Simulation summary

crystal	system	theory	remark	coverage-induced shift of the transition-state energy from its clean-surface value, both relative to the gas phase [eV]
elementary step CH3CH2I* → CH3CHI* + H* on Cl-covered Ru(0001) with 5.9 preadsorbed Cl atoms per nm²	lateral cell area: 1.02 nm²	RPBE//rev-vdW-DF2	the barrier may be too high, as the path starts above the reactants' lowest state; the clean surface's value is doubtful	1.33
reaction Rh(cod)(Cp)* → Rh(cyclo[CCHCHCHCH])(cod)* + H* on Rh(111) precovered with 7.6 O per nm²	1.57 nm² cell, cod: 1,5-cyclooctadiene	optB88-vdW//rev-vdW-DF2	the same calculation in rev-vdW-DF2 missed its lab check on clean surfaces' barriers; the layer has a lower arrangement that the search missed; the layer rearranges into a higher form than its reference, and a lower one may exist; the search may have missed a lower arrangement of the layer	0.10
dissociation of adsorbed CH2CHCH2 into adsorbed CH2CHCH and H on AlCl-precovered Al/Rh-terminated RhAl(110) (5.9 AlCl/nm²)	lateral cell area: 1.01 nm²	r2SCAN+rVV10//rev-vdW-DF2	the same calculation in rev-vdW-DF2 missed its lab check on clean surfaces' barriers; a lower path, on which other bonds change too, may exist; only an estimate, as no saddle converged	1.89
the reaction Cu(hfac)(cod)* → Cu(hfac)* + cod* on Al-terminated θ-CuAl2(001) precovered with 1.6 CH3CH(CH2)CH3 per nm²	1.83 nm² cell, cod: 1,5-cyclooctadiene, hfac: hexafluoroacetylacetonate	r2SCAN+rVV10//rev-vdW-DF2	the same calculation in rev-vdW-DF2 missed its lab check on clean surfaces' barriers; the layer has a lower arrangement that the search missed; the saddle has no imaginary mode on a rigid slab; the surface itself rearranges; the layer rearranges into a lower form than its reference; the clean surface's value is doubtful; further bonds break past the saddle	0.00
reaction CoCp(CO)2* → Co(CO)2* + (Cp)* on Si-terminated CoSi2(111) precovered with 2.0 (Cp) per nm²	lateral cell area: 1.49 nm²	optB88-vdW//rev-vdW-DF2	the same calculation in rev-vdW-DF2 missed its lab check on clean surfaces' barriers; the layer rearranges into a higher form than its reference, and a lower one may exist; the search may have missed a lower arrangement of the layer; DFT didn't follow the whole path; the clean surface's value is doubtful	0.30
the reaction Ni(CH2CHCH2)(Cp)* → Ni(CH2CHCH)(Cp)* + H* on Ni/Si-terminated NiSi(111) precovered with 1.7 CH2CHCH2 per nm²	1.16 nm² cell	r2SCAN+rVV10//rev-vdW-DF2	the same calculation in rev-vdW-DF2 missed its lab check on clean surfaces' barriers; the clean surface was searched harder than the layer; it binds differently on the clean surface	0.00
the reaction SiH3CH3* → SiH2CH3* + H* on Si-terminated tetragonal MoSi2(112) precovered with 4.0 N(CH3)2 per nm²	1.24 nm² cell	RPBE//rev-vdW-DF2	the barrier may be too high, as the path starts above the reactants' lowest state; the saddle has no imaginary mode on a rigid slab; the barrier may be too low, as DFT didn't follow the whole path; it binds differently on the clean surface	1.39
AlI3* → AlI2* + I* on Cl-precovered Al/Co-terminated CoAl(110) (6.6 Cl/nm²)	lateral cell area: 0.91 nm²	r2SCAN+rVV10//rev-vdW-DF2	the same calculation in rev-vdW-DF2 missed its lab check on clean surfaces' barriers; the saddle has no imaginary mode on a rigid slab; the layer rearranges into a higher form than its reference, and a lower one may exist; the slab's lower magnetic state isn't used; it binds differently on the clean surface	2.92
the reaction Ni(CH2CHCH2)(Cp)* → Ni(CH2CCH2)(Cp)* + H* on Si-terminated NiSi2(111) precovered with 7.8 Cl per nm²	1.15 nm² cell	optB88-vdW//rev-vdW-DF2	the same calculation in rev-vdW-DF2 missed its lab check on clean surfaces' barriers; the surface itself rearranges; the layer rearranges into a higher form than its reference, and a lower one may exist; it binds differently on the clean surface; the clean surface's value is doubtful	3.05
reaction AlH3(N(CH3)3)* → AlH2(N(CH3)3)* + H* on Ir(111) precovered with 1.9 hfac per nm²	1.61 nm² cell, hfac: hexafluoroacetylacetonate	r2SCAN+rVV10//rev-vdW-DF2	the same calculation in rev-vdW-DF2 missed its lab check on clean surfaces' barriers; the clean surface's value is doubtful; the clean surface's cell may differ in width	-0.40
reaction SiH3SiH2* → SiH3* + SiH2* on Ni-terminated δ-Ni2Si(100) (axes b < a < c) precovered with 13.4 Si per nm²	lateral cell area: 1.05 nm²	optB88-vdW//rev-vdW-DF2	the same calculation in rev-vdW-DF2 missed its lab check on clean surfaces' barriers; the surface itself rearranges; the clean surface was searched harder than the layer; the clean surface's value is doubtful	2.56
surface Al(CH3)2Cl splitting into Al(CH3)Cl and CH3, all adsorbed, on Al/Ni-terminated NiAl(110) precovered with 3.7 C5H5 (Cp) per nm²	lateral cell area: 1.64 nm²	optB88-vdW//rev-vdW-DF2	the same calculation in rev-vdW-DF2 missed its lab check on clean surfaces' barriers; it binds differently on the clean surface; the clean surface's cell may differ in width	1.00
reaction HI* → H* + I* on Mo(110) precovered with 2.3 (Cp) per nm²	lateral cell area: 1.75 nm²	RPBE//rev-vdW-DF2	the clean surface was searched harder than the layer; the saddle is mainly another motion than the bond's breaking; the clean surface's cell may differ in width; the clean surface's value is doubtful	0.36
the reaction Al(CH3)2Cl* → Al(CH3)2* + Cl* on Al-terminated Al3Ta(110) precovered with 8.6 C per nm²	1.4 nm² cell	r2SCAN+rVV10//rev-vdW-DF2	the same calculation in rev-vdW-DF2 missed its lab check on clean surfaces' barriers; the layer has a lower arrangement that the search missed; the surface itself rearranges; may include a further rebuilding of the surface; the clean surface was searched harder than the layer; the clean surface's value is doubtful; further bonds break past the saddle	-1.85
the reaction SiH3N(CH3)2* → N(CH3)2* + SiH3* on Si-terminated tetragonal WSi2(112) precovered with 4.8 CH3 per nm²	1.24 nm² cell	optB88-vdW//rev-vdW-DF2	the same calculation in rev-vdW-DF2 missed its lab check on clean surfaces' barriers; the layer rearranges into a higher form than its reference, and a lower one may exist; it binds differently on the clean surface	1.37
reaction Ti(N(CH3)2)4* → Ti(N(CH3)2)3* + N(CH3)2* on Si-terminated C54-TiSi2(111) precovered with 7.7 CH3 per nm²	lateral cell area: 1.82 nm²	r2SCAN+rVV10//rev-vdW-DF2	the same calculation in rev-vdW-DF2 missed its lab check on clean surfaces' barriers; the barrier may be too high, as the path starts above the reactants' lowest state; the surface itself rearranges; the layer rearranges into a higher form than its reference, and a lower one may exist; the clean surface was searched harder than the layer; it binds differently on the clean surface	3.40
reaction Rh(PF3)* → Rh* + PF3* on Si-terminated MnP-type RhSi(011) (axes b < a < c) precovered with 15.2 Si per nm²	lateral cell area: 1.58 nm²	RPBE//rev-vdW-DF2	the surface itself rearranges; only an estimate, as no saddle converged; it binds differently on the clean surface	-1.20
dissociation of adsorbed AlH(CH3)2 into adsorbed Al(CH3)2 and H on Al/Ir-terminated IrAl(110) at a preadsorbed Ir coverage of 15.6 nm⁻²	lateral cell area: 1.02 nm²	rev-vdW-DF2	this method missed its lab check on clean surfaces' barriers; the clean surface was searched harder than the layer; the clean surface's value is doubtful	-0.37
dissociation of adsorbed NbF5 into adsorbed NbF4 and F on the H-covered, Si-terminated NbSi2(10-12) surface (9.8 H nm⁻²)	lateral cell area: 1.53 nm²	r2SCAN+rVV10//rev-vdW-DF2	the same calculation in rev-vdW-DF2 missed its lab check on clean surfaces' barriers; the layer rearranges into a higher form than its reference, and a lower one may exist; it binds differently on the clean surface	0.75
reaction TiI4* → TiI3* + I* on Al-terminated Al3Ti(110) precovered with 7.1 CH3 per nm²	lateral cell area: 1.4 nm²	RPBE//rev-vdW-DF2	the layer has a lower arrangement that the search missed; the layer rearranges into a lower form than its reference; the search may have missed a lower arrangement of the layer; the layer is metastable; it binds differently on the clean surface	5.61
the reaction SiH3CH3* → CH3* + SiH3* on Co/Si-terminated CoSi(100) precovered with 3.4 CH2CHCH2 per nm²	1.17 nm² cell	rev-vdW-DF2	this method missed its lab check on clean surfaces' barriers; the layer rearranges into a higher form than its reference, and a lower one may exist; the clean surface's value is doubtful	0.75
the reaction Si2H6* → SiH3SiH2* + H* on Si-terminated PtSi(011) (axes b < a < c) precovered with 5.1 F per nm²	1.58 nm² cell	r2SCAN+rVV10//rev-vdW-DF2	the same calculation in rev-vdW-DF2 missed its lab check on clean surfaces' barriers; it binds differently on the clean surface	0.08
the reaction MoF5* + Si* → MoF4* + SiF* on Si-terminated Mo3Si(110) precovered with 8.9 Si per nm²	1.35 nm² cell	RPBE//rev-vdW-DF2	the clean surface's value is doubtful; only an estimate, as no saddle converged	0.34
the reaction Ru(acac)2(CO)2* → Ru(acac)(CO)2* + acac* on Al-terminated RuAl(100) precovered with 11.2 H per nm²	1.61 nm² cell, acac: acetylacetonate	r2SCAN+rVV10//rev-vdW-DF2	the same calculation in rev-vdW-DF2 missed its lab check on clean surfaces' barriers; the clean surface was searched harder than the layer; the saddle is mainly another motion than the bond's breaking; it binds differently on the clean surface	-1.41
elementary step SiH3Cl* → SiH3* + Cl* on RuSi(110) (CsCl structure, Ru/Si termination) precovered with 13.4 O nm⁻²	lateral cell area: 0.97 nm²	optB88-vdW//rev-vdW-DF2	the same calculation in rev-vdW-DF2 missed its lab check on clean surfaces' barriers; the layer has a lower arrangement that the search missed; the barrier may be too high, as the path starts above the reactants' lowest state; the surface itself rearranges; counts from the reactant's rearranged layer; the top may be too high, as its layer is in a higher form than the reactant's; may include a further rebuilding of the surface; it binds differently on the clean surface	3.04
H elimination from adsorbed Si3H8 to adsorbed SiH3SiHSiH3 on Si-terminated IrSi(011) (lattice axes b < a < c) carrying 5.1 F/nm²	lateral cell area: 1.57 nm²	optB88-vdW//rev-vdW-DF2	the same calculation in rev-vdW-DF2 missed its lab check on clean surfaces' barriers; the saddle is mainly another motion than the bond's breaking; the clean surface's value is doubtful	-0.30